| compound | symmetry | system | method | result |
|---|---|---|---|---|
| ScNbO₄ | P4̄m2 | - | DFT (PBEsol) | harmonic mean of the directional hole effective masses 1.274 m_e |
| fluorite-type CoSi₂ | - | +1.5% biaxial strain in the (001) plane, other dimensions held | DFT (PBEsol) | calculated bandgap 0.00 eV |
| HfSnS₄ | Cmmm | -1.6% biaxial strain in the (001) plane | DFT (PBEsol) | N(E) within ~0.2 eV of EF 0.089 states/eV per atom; ΔE vs. the undeformed cell 4.812 meV per atom; average in-plane stress (tensile positive) -2.096 GPa |
| HgZnSe2 | P3m1 | - | Stillinger-Weber (force field) | c44 17.43 GPa; Poisson's ratio (Hill) 0.331; polycrystalline longitudinal sound velocity 3.574 km/s; shear sound speed (polycrystalline) 1.798 km/s; Debye temperature ΘD from the average sound velocity 204.5 K |
| MgCdZnO₃ | P3m1 | - | DFT (PBEsol) | E_form -1.70 eV atom⁻¹ |
| Pd4InGa | P-6m2 | - | DFT-LDA | mass per unit volume 11.30 g/cm3; average nearest-neighbour interatomic distance 2.572 Å; cell length a 4.352 Å; c 5.465 Å; average Pd-site bond length (first coordination sphere) 2.798 Å |
| GaAl₂N₃ | P3m1 | - | PBEsol+D3 | me* 0.37 m_e |
| RbAuSe | Cmcm | +0.8% biaxial strain in the (100) plane | DFT (PBEsol) | harmonic mean of the directional hole effective masses 0.750 m_e; ΔE vs. the undeformed cell 0.439 meV per atom; average in-plane stress (tensile positive) 0.297 GPa |